[rev-vdW-DF2] SiMe3Cl adsorbed on bare Cu(100), coverage 0.99 per nm², intact: d_min(Cl_ads-Cu_surf) = 2.65 Å